amorphous InGaZnO4 (cooled at 270 K/ps), metal with a share of the trapped electrons at an O vacancy holding one H (charge -1; with two electrons trapped on metals) by LAK on r2SCAN geometries (remark: such values missed their lab check, which had only other elements; a learned potential made the glass; most sites may ionize in a larger cell; some sites aren't minima in HSE06; most sites include a lasting rearrangement of the glass; most sites are probably less stable than at charge +1) → site-averaged magnitude of C_Q for ¹¹⁵In coordinated to 5 O (6 sites) 264 MHz